HSE06 run on Au₅Ag (Amm2), neutral interstitial boron atom, 36-atom cell, Ag-rich (remark: doubtful: it includes the strain energy of another functional's geometry) finished: ΔEf = 1.47 eV
PBEsol run on Cd₅Hg₃Se₆Te₂ (P1), neutral selenium monovacancy (site 1 of 6), 32-atom cell, from the pure elements finished: ΔEf = 1.81 eV